Computed values

Q: What does PBEsol give for c-titanium disulfide ([001]–[110] shear strain: +3.38%)?
A: The 589 nm reflectivity is 38.12 %, the n(589 nm) is 2.229, the extinction coefficient k at 589 nm is 1.995, the n(193 nm) is 1.134 and the extinction coefficient k at 193 nm is 1.816.
Experimentally, unstrained TiS2 (P-3m1) has a refractive index of 3.79 (at 589 nm, only one index listed).

Q: What does PBEsol give for SnCdAg2Te4 in I-42m (ε_[001] = +2%, uniaxial)?
A: The 589 nm reflectivity is 31.00 %, the n(589 nm) is 3.262, the extinction coefficient k at 589 nm is 0.864, the n(193 nm) is 1.208 and the extinction coefficient k at 193 nm is 2.001.

Q: What does PBEsol give for Co5RuMo2 in Amm2?
A: The 589 nm reflectivity is 66.34 %, the n(589 nm) is 4.593, the extinction coefficient k at 589 nm is 4.827, the n(193 nm) is 0.951 and the extinction coefficient k at 193 nm is 2.205.

Q: What does TASK give for rhombohedral graphite (carbon) (+2% [0001] uniaxial strain, lateral dimensions fixed)?
A: The 589 nm reflectivity is 25.71 %, the n(589 nm) is 2.415, the extinction coefficient k at 589 nm is 1.157, the n(193 nm) is 0.813 and the extinction coefficient k at 193 nm is 0.883.
As measured, unstrained C (diamond, Fd-3m) has a refractive index of 2.417 (average index).

Q: What does PBEsol give for NiPt in Amm2?
A: The 589 nm reflectivity is 69.89 %, the n(589 nm) is 2.455, the extinction coefficient k at 589 nm is 4.546, the n(193 nm) is 1.415 and the extinction coefficient k at 193 nm is 1.580.

Task: estimate the DD-PBE0 result for SnMnNa2S4 in I-4 (in the unit cell of Na2MnSnSe4).
Answer: 589 nm reflectivity 15.36 %, n(589 nm) 2.289, extinction coefficient k at 589 nm 0.000, n(193 nm) 2.350 and extinction coefficient k at 193 nm 1.135

Task: estimate the MS-PBEl result for ordered Al0.875In0.125As in P-3m1.
Answer: 589 nm reflectivity 59.32 %, n(589 nm) 4.259, extinction coefficient k at 589 nm 3.770, n(193 nm) 0.932 and extinction coefficient k at 193 nm 2.838

Task: estimate the r²SCAN result for ZnRh2Hf2 in Immm (in the unit cell of Hf2Co2Zn).
Answer: 589 nm reflectivity 53.42 %, n(589 nm) 2.635, extinction coefficient k at 589 nm 3.068, n(193 nm) 1.694 and extinction coefficient k at 193 nm 2.308

Task: estimate the r²SCAN result for Ni2PdPt2Co3 in Pmmm.
Answer: 589 nm reflectivity 69.13 %, n(589 nm) 2.652, n(193 nm) 1.150 and extinction coefficient k at 193 nm 1.657

Task: estimate the r²SCAN result for Pd2CuIn in P4/mmm.
Answer: 589 nm reflectivity 61.32 %, n(589 nm) 2.250, extinction coefficient k at 589 nm 3.564, n(193 nm) 1.367 and extinction coefficient k at 193 nm 1.589

Task: estimate the r²SCAN result for AlHgNb4C2 in P-6m2.
Answer: 589 nm reflectivity 45.87 %, n(589 nm) 3.263, extinction coefficient k at 589 nm 2.437, n(193 nm) 1.998 and extinction coefficient k at 193 nm 2.279

Task: estimate the AM05 result for Pt3PdGe8 in Pm-3m (remark: doubtful).
Answer: 589 nm reflectivity 59.64 %, n(589 nm) 2.541 and extinction coefficient k at 589 nm 3.556